DFT results

Ta2N(10-10) on a cubic ZnS(110) substrate / r²SCAN+rVV10 / shortest nearest-neighbor distance across the interface 2.06 Å / interface dipole Δ -0.10 eV
I-4 Ni3P(110) on F-43m ZrCoBi(110) / r²SCAN+rVV10 / shortest nearest-neighbor distance across the interface 2.23 Å / interface dipole Δ 1.08 eV
Ga2AsP(110)–Y3Si5 interface / r2SCAN / energy per unit interface area -0.07 J/m2
type-A NiSi2(111)/Si(111) interface with N substituted for Si, 1.95×10¹⁴ per cm² / r2SCAN (remark: another sort of site lies lower; an idealized interface; this method failed its lab check) / electron SBH 0.50 eV / valence-band Schottky barrier 0.28 eV